Calculated properties

Crystal & Symmetry & Method & Alloy formation enthalpy from the Pmc21 parent compounds In$_{2}$NP and Al$_{2}$NP [meV/atom] \\
\hline
Al7InN4P4 & Cm & PBE & 37.69 \\